First-principles data

HSE12s gives CoSe2Zn (P-4m2, tetragonal) a calculated band gap of 2.81 eV.